Calculations on Ca4RuO6 in R-3c with r2SCAN yield a maximum spin moment within an atomic sphere of 1.14 Bohr magnetons, a mean spin-splitting energy over the uppermost 1 eV of the occupied bands of 0.001 eV, a splitting between spin-up and spin-down bands averaged over the bottom 1 eV of empty states of 0.003 eV and an energy change from the most favourable altermagnetic order to the most favourable competing order of 4.0 meV per magnetic atom. Calculations on Y₂AgGe in P2₁/m, no. 11 with r2SCAN yield a Fermi-level DOS projected onto Y 4d orbitals (per eV per Y atom) of 0.85, a Fermi-level DOS projected onto Ag 4d orbitals (per eV per Ag atom) of 0.056, a Fermi-level DOS projected onto Ge 4s orbitals (per eV per Ge atom) of 0.013 and a Fermi-level DOS projected onto Ge 4p orbitals (per eV per Ge atom) of 0.12. With r2SCAN, we obtain for ScNi₈ in I4/mmm, no. 139 an unscreened Drude plasma frequency ħω_p of 4.31 eV, a lowest plasmon energy of 11.01 eV, a quasi-static Q_LSPR (−ε1/ε2) at 633 nm of 0.27, a fraction of incident sunlight absorbed by an opaque specimen of 35 %, a T_lum (film thickness 10 nm) of 20 % and a width of the hyperbolic region of 0.00 eV. Calculations on Au₂CdAt₄ in I-42m, no. 121 with r2SCAN+rVV10 yield a nearest-neighbour Au–At distance of 2.86 Å and a nearest-neighbour Cd–At distance of 2.91 Å.